Simulation summary

1. ordered Os₄Al₀.₅Ga₀.₅ (P4/n), m/n superlattice, m = 2, n = 2: PET-MAD-S 1.6 (machine-learned potential) formation energy 0.13 eV/atom
2. AgCuO₄Y₂ (P3̄m1), m/n superlattice, m = 2, n = 2: MACE-MPA-0 (machine-learned potential) volume 16.6 Å³/atom
3. Cd₂Hg₂SeTe₃ (P3m1), m/n superlattice, m = 2, n = 2: Stillinger-Weber (force field) shear modulus (Hill average) 18.63 GPa, Young's modulus (Hill average) 49.09 GPa, elastic constant C11 71.21 GPa, elastic constant C12 33.04 GPa, elastic constant C13 30.19 GPa, elastic constant C33 75.02 GPa
4. Li₂NbO₄Ta (P3̄m1), m/n superlattice, m = 2, n = 2: PBEsol static dielectric constant 14.2
5. ScAlSb2 (P63mc): HSE06 calculated band gap 0.36 eV
6. Ag₂Al₃CuW₂ (P4mm): PET-MAD-S 1.6 (machine-learned potential) elastic constant C44 40.14 GPa, Poisson's ratio (Hill average) 0.343, longitudinal speed of sound in a polycrystal 4.885 km/s, transverse speed of sound in a polycrystal 2.386 km/s, elastic Debye temperature 322.7 K
7. AgAuLa₂O₄ (P2), m/n superlattice, m = 2, n = 2: SG4 volume 17.8 Å³/atom
8. NaPoSSe (P2/c), m/n superlattice, m = 2, n = 2: PET-MAD-S 1.6 (machine-learned potential) shear modulus (Hill average) 21.70 GPa, Young's modulus (Hill average) 56.00 GPa, Poisson's ratio (Hill average) 0.290, longitudinal speed of sound in a polycrystal 3.624 km/s, transverse speed of sound in a polycrystal 1.970 km/s, elastic Debye temperature 222.4 K
9. SiS2, sheet, two layers, turned 180°, S over S: PET-OMat-S+D3(BJ) (machine-learned potential) binding energy of the two layers 0.210 J/m²
10. Co₂Ni₂SnU (Imm2), m/n superlattice, m = 1, n = 1: OFR2 formation energy -0.14 eV/atom
11. Co₂FeNiZr₈ (P42₁2), m/n superlattice, m = 2, n = 2: MACE-MPA-0 (machine-learned potential) bulk modulus 119 GPa
12. FeCl2, sheet, two layers, turned 180°, Cl over Cl: HSEsol (remark: doubtful: the run may have ended in a false, metastable or unconverged electronic or spin state) calculated band gap 0.00 eV
13. BiSnTl (P3m1): RPA@r²SCAN (remark: doubtful: it includes the strain energy of another functional's geometry) formation energy 0.09 eV/atom
14. BLiS₂ (I4̄2d): PBEsol elastic constant C33 83.22 GPa, elastic constant C44 57.92 GPa, highest zone-centre vibration of the computed cell 692.9 cm⁻¹, median energy of the optical transitions 6.640 eV, Poisson's ratio (Hill average) 0.281, longitudinal speed of sound in a polycrystal 7.238 km/s
15. Ir3Rh3Sn2 (R-3m), 1 + 1 superlattice: PET-OMAD-S (machine-learned potential) formation energy -0.13 eV/atom
16. AlCu₂InV₂ (P4mm), m/n superlattice, m = 1, n = 1: PET-OMat-S (machine-learned potential) formation energy -0.06 eV/atom